Simulation summary

## tetragonal BaTlCsCl4 (space group I4/mmm, no. 139)
DFT (r2SCAN) results
density: 4.52 g/cm³
energy above competing phases: 69 meV/atom
cohesive energy: 3.60 eV/atom

## cubic Rh2ULu (space group Fm-3m, no. 225)
DFT (r2SCAN) results
net magnetic moment: 0.56 μB per atom

## trigonal PtPaGe (space group P3m1, no. 156)
DFT (r2SCAN) results
volume: 20.1 Å³ per atom

## ZrPtAs (space group F-43m), no spin
DFT (r2SCAN) results
formation energy: -0.83 eV per atom